Computed values

Ca3Sb in P42/n; DFT (r2SCAN); computed band gap 0.00 eV
monoclinic NbPd3Te3 in No. 11; r²SCAN+rVV10; net moment 0.00 μB per atom
antiperovskite Sr3PbO in No. 221; r²SCAN+rVV10; energy of formation -1.70 eV per atom
monoclinic Fe3ScO6 in No. 8; r²SCAN+U; volume 11.6 Å³ per atom
Ag2Zn2S3 in F222; r²SCAN+rVV10; energy of formation -0.49 eV per atom
AlHf3N5 in R-3m; DFT (r2SCAN); net moment 0.00 μB per atom
triclinic BiNbSbSe6 in No. 1; r²SCAN+rVV10; density 6.38 g/cm³; energy above competing phases 49 meV/atom; cohesive energy 3.66 eV/atom; states at Fermi level 0.18 per eV per atom
triclinic MgWMo2Se6 in No. 2; r²SCAN+rVV10; energy of formation -0.71 eV per atom
monoclinic YbSiN2 in No. 14; DFT (r2SCAN); bulk modulus 129 GPa
triclinic Zn3Ge3N4 in No. 1; DFT (r2SCAN); volume 12.8 Å³ per atom
monoclinic Al4TaNb3O16 in No. 3; DFT (r2SCAN); computed band gap 3.14 eV
Hf2TaC2N in P63mc; DFT (r2SCAN); net moment 0.00 μB per atom